With DFT (LDA), we obtain for NbNiCo4 (F-43m) (on the lattice of NbRhCo4) a density of electronic states g(E) within roughly 0.2 eV on either side of the Fermi level of 1.855 states/eV per atom, a spin polarization near the Fermi level of -65.15 % and a max. atomic spin moment ms of 0.886 μB.